First-principles data

HSE06 run on Sc4AsS3(100) surface [I4/mmm], 5.2 Å film (remark: doubtful: it includes the strain energy of another functional's geometry) finished: surface energy per unit area = 0.54 J m⁻²